First-principles data

ScZr₂Fe (Pnma, #62), W on the Sc site, with 25% tungsten by r2SCAN -> lattice constant a 6.204 Å, lattice constant b 8.931 Å, lattice constant c 5.649 Å, mean distance from the doped site to its 2 nearest neighbours 2.360 Å, change in volume per atom -2.699 %